{"formula": "Au₂ZnSnSe₄", "sg": "#39", "xc": "AM05", "remark": "doubtful: it includes the strain energy of another functional's geometry", "configurational energy (I4̄ ordering taken as zero) [meV/atom]": 43.27}